The (010) surface of NiPd2IrGe2 in P2_1/m (3.8 Å film) was studied in rVV10, where its work function equals 4.99 eV.

Within DFT-PBE, the (11-20) surface of Al5AsSb4 in R3m (6.4 Å film) (remark: doubtful) is found to have a work function of 5.01 eV.

Within WC, the (11-20) surface of Ga3InC3 in P-6m2 (8.6 Å film) is found to have a work function of 4.26 eV.

The (100) surface of θ-CuAl2 (11.9 Å film) was studied in AM05, where its work function equals 4.18 eV.

A slab cut parallel to the (001) plane of nickel monosilicide (about 8 Å thick, with Ti for the outermost Ni) was studied in DFT-PBEsol, where its work function equals 3.83 eV.

Within DFT-PBE, the (010) surface of RuVO4 in P2_1/c (4.7 Å film) is found to have a work function of 5.41 eV.

An isolated sheet of nickel phosphorus trisulfide in C2/m (2 layers) was studied in PBE+D3(BJ) (remark: not the ground state), where its work function equals 5.20 eV.

Within DFT-PBE, an isolated sheet of TaZrSe4 is found to have a work function of 4.88 eV.

Within DFT-PBEsol, the (10-10) surface of TiMoN2 in P-3m1 (9.8 Å film) is found to have a work function of 4.29 eV.

Within DFT-PBE, the (100) surface of Pd3Pt2 in C2/m (12.1 Å film) is found to have a work function of 5.11 eV.

Within DFT-PBE, the (100) surface of IrLaSi3 in I4mm (4.3 Å film) is found to have a work function of 4.13 eV.

The (11-20) surface of Ti2C in R-3m (6.1 Å film) was studied in DFT-PBEsol, where its work function equals 3.17 eV.